First-principles data

## Ti4SbN2S in P-6m2, neutral N-site vacancy, 32 atoms per supercell
r2SCAN results
mean radial displacement of the defect's first coordination shell (positive outward): 0.060 angstrom
largest host-atom relaxation distance: 0.068 angstrom

## Pt3Au in R-3m, neutral Au-site vacancy, 36 atoms per supercell
r2SCAN results
mean radial displacement of the defect's first coordination shell (positive outward): -0.056 angstrom
largest host-atom relaxation distance: 0.073 angstrom

## WMo2S6 in Cm, neutral S-site vacancy (site 2 of 4), 36 atoms per supercell
r2SCAN+D3(BJ) results
mean radial displacement of the defect's first coordination shell (positive outward): -0.015 angstrom
largest host-atom relaxation distance: 0.093 angstrom

## Ti4AlSiN2 in P-6m2, neutral N-site vacancy, 32 atoms per supercell
r2SCAN results
mean radial displacement of the defect's first coordination shell (positive outward): 0.047 angstrom
largest host-atom relaxation distance: 0.054 angstrom

## Nb4Co5Sb5 in I-4, neutral Sb vacancy (4-fold site), 28-atom cell
r2SCAN results
mean radial displacement of the defect's first coordination shell (positive outward): -0.004 angstrom
largest host-atom relaxation distance: 0.058 angstrom

## Y8SnSb3Te4 in R-3m, neutral Y-site vacancy (next to 3 Sb and 3 Te), 32 atoms per supercell
r2SCAN results
mean radial displacement of the defect's first coordination shell (positive outward): -0.022 angstrom
largest host-atom relaxation distance: 0.065 angstrom

## MgCu3Zn9 in P-1, neutral Zn vacancy (12-fold site), 26-atom cell
r2SCAN results
mean radial displacement of the defect's first coordination shell (positive outward): -0.061 angstrom
largest host-atom relaxation distance: 0.223 angstrom

## Nb2WMo in P4/mmm, neutral Nb on the W site, 32 atoms per supercell
r2SCAN results
mean radial displacement of the defect's first coordination shell (positive outward): 0.021 angstrom
largest host-atom relaxation distance: 0.021 angstrom